Compound  Case  Theory  Remark  Greatest depth of the Xe (below the host's highest atom, negative above it) [Å]  Closest approach of the projectile to any Pt atom [Å]  Greatest recoil energy of any of the slab's Pt atoms [eV]
clean (111) surface of platinum  one impact of a neutral 14.3 eV Xe atom, projectile launched 45° from the normal, aimed to miss one top-layer platinum atom by 1.31 Å and another by 1.61 Å, 0 K substrate  r²SCAN molecular dynamics  one trajectory, not a mean  -1.52  2.08  2.79